DFT results

H adatom on Ru(10-15) precovered with 13.3 O atoms per nm², 1.35 nm² surface supercell; rev-vdW-DF2 (remark: this method missed its lab check on clean surfaces; the layer rearranges into a higher form than its reference, and a lower one may exist; the search may have missed a lower arrangement of the layer); formation energy (against H2(g)): 0.29 eV; change in adsorption energy from the clean surface (positive if weaker): 0.94 eV
interstitial O in amorphous InGaZnO4 of low density (5.24 g/cm³), at a site where it rests at charge 0 as a peroxide ion, with O bonded to Zn at 1.96 Å, Zn at 2.10 Å, In at 2.23 Å, and O bonded to Zn at 2.01 Å, In at 2.32 Å, Fermi level at the conduction band minimum, against ½O2; DD-PBE0 (remark: a learned potential made the glass; not checked against measurements, and a related check on crystals missed; one site in one model); formation energy (charge 0): 0.85 eV; formation energy (charge -2): -2.06 eV
model 2 of the a-SiO2/a-InGaZnO4 interface with a nearby oxygen vacancy, z = 0.5 Å into a-SiO2 (z = 0 at interface 2), bonding neighbors: 1 Si, 2 Zn, E_F = 0 at the a-InGaZnO4 VBM, O2 molecules as chemical potential reference; HISS (remark: one site in one model; includes a wider rearrangement of the stack; not converged with the cell's size; not checked against measurements); formation energy (charge +2): -1.28 eV
CC(O)CC(C)O adsorbed on the Mo (321) facet; r2SCAN+rVV10//rev-vdW-DF2 (remark: the same calculation in rev-vdW-DF2 missed its lab check); formation energy (against CH4(g), H2O(g) and H2(g)): 4.99 eV
N on O's site in amorphous In-Ga-Zn oxide (In:Ga:Zn = 1:4:1), at an O site originally bonded to Ga at 1.82 Å, Ga at 1.83 Å, Zn at 2.02 Å, Fermi level at the conduction band minimum, against ½N2 and ½O2; r2SCAN meta-GGA (remark: a learned potential made the glass; not checked against measurements, and a related check on crystals missed; a single hole may be bound too weakly; one site in one model); formation energy (charge 0): 4.22 eV
atomic Ir adsorbed on Ir(111) precovered with 3.9 O per nm², 1.03 nm² cell; r2SCAN+rVV10//rev-vdW-DF2 (remark: the same calculation in rev-vdW-DF2 missed its lab check on clean surfaces); formation energy (against Ir(s)): 1.49 eV; change in adsorption energy from the clean surface (positive if weaker): -0.44 eV
CH2OH adsorbed on the (110) facet of Mo5Si3 with Si as the terminating layer; r2SCAN+rVV10//rev-vdW-DF2 (remark: the same calculation in rev-vdW-DF2 missed its lab check); formation energy (against CH4(g), H2O(g) and H2(g)): 0.95 eV
EtCp adsorbed on Ni-terminated δ-Ni2Si(100) (axes b < a < c); r2SCAN+rVV10//rev-vdW-DF2 (remark: the same calculation in rev-vdW-DF2 missed its lab check); formation energy (against CH4(g) and H2(g)): 6.09 eV
AlBrCl adsorbed on Al3Sc(111) exposing both Al and Sc atoms; rev-vdW-DF2 (remark: this method missed its lab check); formation energy (against Al(s), HBr(g), HCl(g) and H2(g)): -3.33 eV
CHC adsorbed on Si-terminated IrSi(011) (axes b < a < c); r2SCAN+rVV10//rev-vdW-DF2 (remark: the same calculation in rev-vdW-DF2 missed its lab check); formation energy (against CH4(g) and H2(g)): 3.27 eV
C* on Rh(111) with 4.0 pre-adsorbed CHC* per nm², 1.01 nm² surface supercell; r2SCAN+rVV10//rev-vdW-DF2 (remark: the same calculation in rev-vdW-DF2 missed its lab check on clean surfaces; the surface itself rearranges; the layer rearranges into a lower form than its reference; the slab's lower magnetic state isn't used); formation energy (against CH4(g) and H2(g)): 1.81 eV; change in adsorption energy from the clean surface (positive if weaker): 0.41 eV
CH2CH adsorbed on the (111) facet of CoSi2 with Si as the terminating layer; rev-vdW-DF2 (remark: this method missed its lab check); formation energy (against CH4(g) and H2(g)): 1.73 eV